Simulation summary

W2Mo3S6Se4 [Cm], sheet, 1 layer
functional: rVV10
heat of formation: -0.70 eV atom⁻¹